| Compound | System | Method | Bader charge of the reacting Mn atom at the transition state [e] |
|---|---|---|---|
| α-cristobalite SiO₂(101) with single silanols (one OH per surface Si) at 4.9 per nm² | reaction O-Mn(EtCp)* + H2 → O-MnH* + EtCpH (co-reactant's ligand exchange; following O-H* + Mn(EtCp)2 → O-Mn(EtCp)* + EtCpH; the grafted Mn is bonded to one O and one OH of the surface), A = 1.63 nm² per surface cell | r2SCAN+rVV10 | 1.33 |